With mBEEF, we obtain for triclinic C₁₈H₁₄O₂Se₂ [P1̄] a hole mass (harmonic mean over directions) of 1.749 m_e.